Calculated properties

We ran r2SCAN on Na2ScSbS4 in P2/m (in the Na2ScSbSe4 lattice) and found that its mean distance to the nearest neighbour is 2.796 Å and its mean distance from the S site to its 6 nearest neighbours is 2.914 Å. We ran PBEsol on Ga2Al5As2Sb5 in R3m (uniaxial strain ∥ [0001]: +2.4%, transverse dimensions constant) (remark: without LO-TO splitting) and found that its top optical phonon is 342 cm⁻¹. We ran r²SCAN+rVV10 on Pb3ZnS3Te in R3m and found that its hole mass (harmonic mean over directions) is 0.427 m_e. We ran CHGNet 0.3.0 (machine-learned potential) on Ti3Co in Immm (remark: without LO-TO splitting) and found that its top optical phonon is 187 cm⁻¹. When GaAl4N2P3 in I-4m2 (-2.4% (001) biaxial strain) is calculated with r2SCAN, the energy relative to the unstrained cell is 10.55 meV/atom and the mean in-plane stress, positive in tension is -4.537 GPa. When CaIn2Te4 in Cccm is calculated with HSE03+SOC, the calculated band gap is 1.26 eV. When YLuNi2Sb2 in P-4m2 (1/1 superlattice) is calculated with PBEsol, the shear modulus (Hill average) is 65.16 GPa, the Young's modulus (Hill average) is 161.8 GPa, the Poisson's ratio (Hill average) is 0.242, the longitudinal speed of sound in a polycrystal is 4.716 km/s, the transverse speed of sound in a polycrystal is 2.752 km/s and the elastic Debye temperature is 334.3 K. When SbNS2F6 in C2/m (at 1 gigapascals) is calculated with PET-OMat-S+D3(BJ) (machine-learned potential), the lowest optical phonon at the zone centre (negative if imaginary) is 48.43 cm⁻¹. We ran HISS on TiTaCu2 in P2/m and found that its volume is 15.0 Å³ per atom. When Na3Ca3P2Sb in P-62m is calculated with AM05 (remark: doubtful: it includes the strain energy of another functional's geometry), the energy of formation is -0.72 eV per atom. When HfNiTi2Si4 in Pm is calculated with r2SCAN, the energy of formation is -0.53 eV per atom. We ran r²SCAN+D3(BJ) on MgSb2F8 in C2/m and found that its lattice constant a is 9.182 Å, its lattice constant b is 6.895 Å, its lattice constant c is 5.114 Å, its density is 4.502 g/cm³, its mean distance to the nearest neighbour is 1.990 Å and its β of the conventional cell is 107.0 °. When K2H6SiO6 in R-3 is calculated with HSE06+BSE, the binding energy of the lowest direct exciton is 1.155 eV, the energy of the lowest bright exciton is 5.979 eV and the refractive index at 589 nm with excitons is 1.619. We ran r2SCAN on NaBaSF in P4/nmm (+2.4% uniaxial strain along [001]) (remark: without LO-TO splitting) and found that its top optical phonon is 321 cm⁻¹. We ran PBEsol on InGa2AlAs4 in Pmm2 (+0.8% (100) biaxial strain) (remark: without LO-TO splitting) and found that its top optical phonon is 361 cm⁻¹. When Ag2Hg2P2Se5S3 in P1 is calculated with rMS-RPBEl (remark: doubtful: it includes the strain energy of another functional's geometry), the energy of mixing from AgHgPS4 and AgHgPSe4 in the Pc structure is 1.295 meV/atom.